Computed values

Crystal & Space group & System & Functional & Remark & Result \\
\hline
Ir5W4Ta & P4/mmm & - & r2SCAN+rVV10 & - & DOS within ~0.2 eV of E_F 0.485 states/eV per atom \\
ZnHg3Se2Te2 (11-20) surface & R3m & 4.4-Å-thick slab & DFT-PBEsol & - & IP 5.28 eV \\
AlCr2 (10-10) surface & P-3m1 & 14.1-Å-thick slab & DFT-HSE06 & - & work function φ 3.92 eV \\
AgCrTe2 & R-3m & (11-20) surface, 7.9 Å film & MGGAC & - & IP 5.46 eV \\
AgPtLa2Mg4 & Amm2 & neutral magnesium vacancy (VMg) (next to 2 Ag, 5 La, 4 Mg and 1 Pt), 32-site supercell & DFT-HSE06 & - & DOS within ~0.4 eV of E_F 0.510 states/eV per atom \\
InAg3Ga4S8 & P4/m & - & DFT-PBEsol & - & median photon energy hν for optical transitions 4.117 eV \\
Sn2Pb3Se5 (100) surface & Immm & 8.5-Å-thick slab & DFT-HSE06 & - & IP 4.83 eV \\
AlV2N & P63/mmc & - & DFT-PBEsol & - & DOS within ~0.4 eV of E_F 0.709 states/eV per atom \\
In2La3 (010) surface & Immm & 3.7-Å-thick slab & DFT-PBEsol & - & DOS within ~0.2 eV of E_F 2.098 states/eV per atom \\
PbMgBr4 & P2/m & - & r2SCAN+D3(BJ) & - & mean atomic volume 31.0 Å³ per atom \\
Cu2ScLuO2SeS & Imm2 & - & optB88-vdW & - & computed energy gap 1.33 eV \\
UNI & P4/nmm & - & HSE06+D3(BJ) & doubtful & computed energy gap 1.01 eV \\
Co3Ta & P63/mmc & substitutional nickel on the cobalt site (NiCo), 1 of 18 replaced & DFT-r2SCAN & - & energy of substitution -0.33 eV \\
GaZnAg & I4mm & - & r2SCAN+rVV10 & - & ΔH_f 0.04 eV/atom \\
HgCdMg2Se4 (11-20) surface & P3m1 & 8.6-Å-thick slab & DFT-HSE06 & - & computed energy gap 2.42 eV \\
Ti2Te3 (100) surface & C2/m & 6.0-Å-thick slab & DFT (LDA) & - & DOS within ~0.2 eV of E_F 0.910 states/eV per atom \\
RhIrW2 (100) surface & I4/mmm & 3.9-Å-thick slab & DFT-PBEsol & - & surface energy 3.38 J/m² \\
AuCuRb2Cl2Br4 (100) surface & I4/mmm & 7.4-Å-thick slab & PET-MAD-S 1.6 (machine-learned potential) & - & surface energy 0.17 J/m² \\
Co3YO6 & C2/m & substitutional cadmium on the cobalt site (CdCo) (site 1 of 2), 1 of 9 replaced & HSEsol & - & computed largest E_g near the Fermi energy 2.810 eV; computed energy gap between occupied and unoccupied states 0.486 eV; net spin magnetic moment per cell 1 μB; largest single-site spin moment (m_max) 0.188 μB \\
Al8HfSc3 & P3m1 & neutral scandium vacancy (VSc) (next to 12 Al, 1 Hf and 3 Sc), 36-site supercell & DFT (LDA) & - & DOS within ~0.4 eV of E_F 0.559 states/eV per atom \\
Fe2Pd8Ag & C2/m & (100) surface, 13.2 Å film & DFT-r2SCAN & - & total magnetic moment per atom 0.85 Bohr magnetons per atom \\
Cu3IrMg2 & R-3m & neutral iridium-on-magnesium antisite defect (IrMg), 24-atom host supercell, chemical potentials taken from the elemental phases & MACE-MPA-0 (machine-learned potential) & - & formation enthalpy 1.39 eV \\
Fe3C & P6322 & neutral interstitial boron atom (B_i), 24-site supercell & DFT-r2SCAN & - & maximum host-atom displacement 0.164 Å \\
Ga5As2Sb3 & Cm & - & DFT-PBEsol & - & ΔH_f -0.18 eV/atom \\
Al3GaInP5 (100) surface & Imm2 & 3.9-Å-thick slab & optPBE-vdW & - & IP 5.75 eV \\
MgGe2I6 & P-1 & - & LAK & - & computed largest E_g near the Fermi energy 2.551 eV; computed energy gap between occupied and unoccupied states 2.551 eV \\
Y2MgF8 (110) surface & C2/m & 11.0-Å-thick slab & DFT-PBEsol & doubtful: the cell may not be fully relaxed & computed minimum direct band gap 5.935 eV \\
CaMg2Au2 & P2/m & Ag substituting for Au, 1 in 12 & r2SCAN+rVV10 & - & energy of substitution 0.97 eV \\
rock-salt NaH (001) surface & - & 7.2-Å-thick slab & HSE06@PBE & - & CBM depth below vacuum 0.81 eV \\
Al3PdZr3Ge2 & P31m & substitutional silicon on the germanium site (SiGe), 1 of 6 replaced & DFT-PBEsol & - & DOS within ~0.4 eV of E_F 0.641 states/eV per atom \\
SnPdAuAg (11-20) surface & P3m1 & 9.2-Å-thick slab & SevenNet-0 (machine-learned potential) & - & surface energy 0.50 J/m² \\
ZrHf3S8 & - & substitutional tellurium on the sulfur site (TeS) (next to 2 Hf and 1 Zr) in a sheet, 1 of 24 replaced & DFT-r2SCAN & - & CBM depth below vacuum 5.13 eV \\